Computed values

Calculations on a (1 0 0)-oriented NiPtSi2 surface [Pmn21] (thickness t = 5.3 Å) with PBEsol (remark: doubtful: it includes the strain energy of another functional's geometry) yield a surface energy of 1.94 J/m2.

Experimentally, Ag (Fm-3m) has a mean surface energy of 1.14 J/m² (crystal-vapor). With SCC-DFTB (tight binding), we obtain for a (11-20)-oriented hcp elemental silver surface [P63/mmc] (thickness t = 5.7 Å) a surface energy of 1.17 J/m2.

With PET-OMAD-S (machine-learned potential), we obtain for the (100) surface of TaNbSb2 [Imm2] (3.7 Å film) a surface energy of 1.48 J/m2.

With r2SCAN, we obtain for the (1 1 1) face of Ba (barium metal) [Fm-3m] (thickness t = 10.7 Å) a surface energy of 0.32 J/m2.

In the lab, Si3N4 (phase not stated) shows a mean surface energy of 1.8 J/m² (clean powder). With PBE, we obtain for a (0001)-oriented beta-silicon nitride surface (thickness t = 5.8 Å) (remark: doubtful: it includes the strain energy of another functional's geometry) a surface energy of 2.60 J/m2.

With PET-OMat-S (machine-learned potential), we obtain for a (11-20)-oriented AlGa4P2As3 surface [R3m] (thickness t = 5.9 Å) a surface energy of 0.67 J/m2.

With EAM (force field), we obtain for a (10-11)-oriented AlAu4 surface [R-3m] (thickness t = 5.1 Å) a surface energy of 1.01 J/m2.

Experiment gives MgO (Fm-3m) a surface energy of 1.2 J/m² (experimental). Calculations on a (10-10)-oriented h-magnesia surface [P63/mmc] (thickness t = 9.1 Å) with PET-OMAD-S (machine-learned potential) yield a surface energy of 1.18 J/m2.

With PBE, we obtain for a (1 1 0)-oriented V2CB surface [P4/mmm] (thickness t = 4.2 Å) a surface energy of 1.70 J/m2.

With MACE-MPA-0 (machine-learned potential), we obtain for a (11-20)-oriented Ga5P2As2Sb surface [R3m] (thickness t = 8.1 Å) a surface energy of 0.51 J/m2.

With PBE, we obtain for the (11-20) surface of EuSnN2 [P3m1] (3.8 Å film) a surface energy of 0.63 J/m2.

With PBE, we obtain for the (010) surface of Pt3Se4Te2 [C2/m] (7.7 Å film) a surface energy of 0.72 J/m2.

With PBE, we obtain for the (110) surface of chalcopyrite MgSiN2 [I-42d] (8.1 Å film) (remark: doubtful: it includes the strain energy of another functional's geometry) a surface energy of 2.04 J/m2.

With PBEsol, we obtain for a (0 1 0)-oriented Fe4ZrBaP4 surface [C2/m] (thickness t = 5.7 Å) (remark: doubtful: it includes the strain energy of another functional's geometry) a surface energy of 1.74 J/m2.

Calculations on a (0 1 0)-oriented Sn2MgO3 surface [P21/m] (thickness t = 6.0 Å) with LAK (remark: doubtful: it includes the strain energy of another functional's geometry) yield a surface energy of 0.60 J/m2.

As measured, the (001) surface of KCl (Fm-3m) has a surface energy of 0.11 J/m² (single crystal, (001) face, 298 K, in air, cleavage). With LDA, we obtain for the (0 0 1) face of KCl (potassium chloride) (thickness t = 9.3 Å) a surface energy of 0.20 J/m2.